{"formula": "Sn5Ge2Si3", "sg": "R3m, rhombohedral", "case": "pressurized to 1 GPa", "xc": "PET-MAD-S 1.6 (machine-learned potential)", "lowest optical phonon at the zone centre (negative if imaginary) [cm⁻¹]": 28.45}